Computed values

1. MgBe$_3$Te$_4$ in No. 215: SCAN0 volume 25 Å³/atom